First-principles data

- amorphous InGaZnO_x (In/Ga/Zn molar ratio 2/3/1), O atom (neighbours Ga at 1.90 Å (which has 3 O), In at 2.15 Å (6 O), In at 2.20 Å (5 O); 3.25 Å from the defect) at an O vacancy (charge 0; the missing O was bonded to 2 Ga and 1 Zn; nearest metals Ga at 1.6 Å, Ga at 1.7 Å, Zn at 2.7 Å, Ga at 3.4 Å and Zn at 3.5 Å), 1 eV broadening, energy scale calibrated to ZnO's measured peak: r2SCAN with a full core hole (remark: such values missed their lab check; a learned potential made the glass) E_onset (O K-edge, σ = 0.25 Mb) 531.41 eV, center of gravity of the O K-edge absorption from 528 to 548 eV 538.21 eV, oxygen K-edge absorption peak energy (1st of 3 peaks) 533.4 eV, O K-edge NEXAFS peak energy (2nd peak out of 3) 536.2 eV, O K-edge absorption peak energy (3rd of 3 peaks) 542.6 eV
- amorphous InGaZnO_x (In/Ga/Zn molar ratio 1/4/1), O atom (neighbours Ga at 1.83 Å (which has 4 O), Ga at 1.89 Å (4 O), In at 2.20 Å (5 O)), defect-free, quenched sample 3, 1 eV broadening, energy scale calibrated to ZnO's measured peak: LAK with a full core hole on r2SCAN geometries (remark: such values missed their lab check; a learned potential made the glass) E_onset (O K-edge, σ = 0.25 Mb) 532.46 eV, center of gravity of the O K-edge absorption from 528 to 548 eV 538.43 eV, oxygen K-edge absorption peak energy (1st of 4 peaks) 533.8 eV, O K-edge NEXAFS peak energy (2nd peak out of 4) 536.3 eV, O K-edge absorption peak energy (3rd of 4 peaks) 539.3 eV, photon energy of the 4th of 4 absorption maxima at the oxygen K edge 545.5 eV
- amorphous InGaZnO_x (In/Ga/Zn molar ratio 2/1/3), O atom (neighbours Zn at 1.93 Å (which has 4 O), Zn at 1.96 Å (5 O), Zn at 1.99 Å (4 O), Zn at 2.06 Å (4 O)), defect-free, quenched sample 5, 1 eV broadening, energy scale calibrated to ZnO's measured peak: LAK with a full core hole on r2SCAN geometries (remark: such values missed their lab check; a learned potential made the glass) E_onset (O K-edge, σ = 0.25 Mb) 532.33 eV, center of gravity of the O K-edge absorption from 528 to 548 eV 538.31 eV, oxygen K-edge absorption peak energy (1st of 3 peaks) 534.7 eV, O K-edge NEXAFS peak energy (2nd peak out of 3) 536.6 eV, O K-edge absorption peak energy (3rd of 3 peaks) 543.9 eV
- amorphous In2O3, O atom (neighbours In at 2.10 Å (which has 4 O), In at 2.17 Å (5 O), In at 2.24 Å (6 O), In at 2.41 Å (5 O); 2.57 Å from the defect) at an O vacancy (charge +2; the missing O was bonded to 3 In; nearest metals In at 2.2 Å, In at 2.4 Å, In at 2.6 Å, In at 3.0 Å and In at 3.4 Å), 1 eV broadening, energy scale calibrated to ZnO's measured peak: r2SCAN with half a core hole (remark: such values missed their lab check; a learned potential made the glass) E_onset (O K-edge, σ = 0.25 Mb) 531.29 eV, center of gravity of the O K-edge absorption from 528 to 548 eV 537.80 eV, oxygen K-shell absorption peak energy Ep (only peak) 533.9 eV
- In-Ga-O in the amorphous phase (In:Ga at. ratio 1:5), O atom (neighbours Ga at 1.87 Å (which has 4 O), Ga at 1.97 Å (4 O), In at 2.27 Å (5 O), In at 2.47 Å (6 O); 1.48 Å from the defect) at an O vacancy (charge +2; the missing O was bonded to 3 Ga; nearest metals Ga at 1.6 Å, Ga at 2.0 Å, Ga at 2.1 Å, In at 2.9 Å and Ga at 3.6 Å), 1 eV broadening, energy scale calibrated to ZnO's measured peak: r2SCAN with a full core hole (remark: such values missed their lab check; a learned potential made the glass) E_onset (O K-edge, σ = 0.25 Mb) 532.53 eV, center of gravity of the O K-edge absorption from 528 to 548 eV 538.41 eV, oxygen K-edge absorption peak energy (1st of 3 peaks) 534.0 eV, O K-edge NEXAFS peak energy (2nd peak out of 3) 537.2 eV, O K-edge absorption peak energy (3rd of 3 peaks) 541.8 eV
- In-Ga-O in the amorphous phase (In:Ga at. ratio 1:2), O atom (neighbours Ga at 1.89 Å (which has 6 O), In at 2.06 Å (5 O), In at 2.11 Å (5 O)), defect-free, quenched sample 3, 1 eV broadening, energy scale calibrated to ZnO's measured peak: LAK with a full core hole on r2SCAN geometries (remark: such values missed their lab check; a learned potential made the glass) E_onset (O K-edge, σ = 0.25 Mb) 531.74 eV, center of gravity of the O K-edge absorption from 528 to 548 eV 538.75 eV, oxygen K-edge absorption peak energy (1st of 3 peaks) 533.4 eV, O K-edge NEXAFS peak energy (2nd peak out of 3) 537.3 eV, O K-edge absorption peak energy (3rd of 3 peaks) 539.7 eV
- amorphous InGaZnO4 of low density (5.24 g/cm³), O atom (neighbours Ga at 1.83 Å (which has 4 O), Ga at 1.85 Å (4 O), Zn at 1.94 Å (4 O)), defect-free, quenched sample 6, 1 eV broadening, energy scale calibrated to ZnO's measured peak: LAK with a full core hole on r2SCAN geometries (remark: such values missed their lab check; a learned potential made the glass) E_onset (O K-edge, σ = 0.25 Mb) 532.64 eV, center of gravity of the O K-edge absorption from 528 to 548 eV 538.62 eV, oxygen K-shell absorption peak energy Ep (only peak) 536.5 eV
- amorphous InGaZnO_x (In/Ga/Zn molar ratio 10/1/1), O atom (neighbours Ga at 1.86 Å (which has 4 O), In at 2.03 Å (5 O), In at 2.10 Å (6 O)), defect-free, quenched sample 7, 1 eV broadening, energy scale calibrated to ZnO's measured peak: r2SCAN with a full core hole (remark: such values missed their lab check; a learned potential made the glass) E_onset (O K-edge, σ = 0.25 Mb) 531.64 eV, center of gravity of the O K-edge absorption from 528 to 548 eV 538.52 eV, oxygen K-edge absorption peak energy (1st of 2 peaks) 533.6 eV, O K-edge NEXAFS peak energy (2nd peak out of 2) 538.6 eV